First-principles data

Task: estimate the r²SCAN+rVV10 result for Ra(H2PO2)2 in Ccce.
Answer: conduction-band effective mass along b 0.58 m_e, c-axis electron effective mass 0.61 m_e and electron effective mass along a 0.79 m_e